Computed values

TiNbZn in P4/nmm, no. 129 was studied in r²SCAN, where its quadrupole coupling size (Nb) equals 30.7 MHz, its highest NQR line (Nb) equals 5.12 MHz, its field gradient Vzz (Zn) equals -4.32 ×10²¹ V/m², its field gradient's asymmetry (Zn) equals 0.00, its quadrupole coupling size (Zn) equals 12.8 MHz and its highest NQR line (Zn) equals 3.83 MHz.